DFT results

compound  space group  theory  calculated band gap [eV]
Na3Au5S4  Ccc2  HSE06  3.0